Calculated properties

Crystal; Space group; System; Method; Remark; Result
Ga₂BiSbO₈; Cmmm; -; MACE-MPA-0 (machine-learned potential); -; formation energy from the elements -1.56 eV per atom
InAuNiSn; P3m1; +0.75% biaxial strain in the (11-20) plane; optB88-vdW; -; mean atomic volume 20.3 Å^3/atom
MoCo₂B₂; I4/mmm; -; DFT (r2SCAN); -; "density 8.507 g/cm^3; mean nearest-neighbour distance 2.052 Å; lattice constant a 3.298 Å; unit-cell parameter c 8.451 Å; Mo-site bond length averaged over the 16 nearest neighbours 2.594 Å"
KGaO2; P-3m1; -; hybrid DFT (HSE06); -; theoretical VBM–CBM gap 5.04 eV
Co₂CuSi₂; P4/mbm; -; SCAN+rVV10; doubtful: it includes the strain energy of another functional's geometry; formation energy from the elements -0.37 eV per atom
TiTaW₂Mo₄; P4/mmm; -; PET-MAD-S 1.6 (machine-learned potential); -; bulk modulus B0 191 GPa
MgZrIrAl; F-43m; -; DFT-LDA; -; "C44 105.2 GPa; Voigt-Reuss-Hill Poisson ratio ν_VRH 0.316; longitudinal sound speed in the polycrystalline material 5.338 km/s; transverse wave speed cT in a polycrystalline solid 2.771 km/s; Debye temperature ΘD from the average sound velocity 366.2 K"
Lu₂ScSn₃O₆; C2/m; -; optPBE-vdW; -; formation energy from the elements -2.63 eV per atom
KHf2N3; P-3m1; -; hybrid DFT (HSE06); -; theoretical VBM–CBM gap 2.80 eV
PdSiS₃; C2/m; -; rVV10; -; formation energy from the elements -0.62 eV per atom
LaAuSn; P63mc; +2% biaxial strain in the (0001) plane; r2SCAN+D3(BJ); -; theoretical VBM–CBM gap 0.00 eV
V₆WSn; Pm-3; -; PET-OMat-S (machine-learned potential); -; formation energy from the elements -0.02 eV per atom